First-principles data

Compound	Space group	Functional	Result
Ca2AuP	P21/m	DFT-r2SCAN	shear modulus μ 32.3 GPa; Young's modulus (Y) 81.6 GPa; Poisson's ratio σ 0.26; D_calc 5.41 g cm⁻³; B 57.2 GPa; Ranganathan–Ostoja-Starzewski anisotropy index 0.56
UTiO5	C2/c	DFT-r2SCAN	avg. Bader vol. (U) 14.0 Å³; avg. Bader vol. (Ti) 6.9 Å³; avg. Bader vol. (O) 14.0 Å³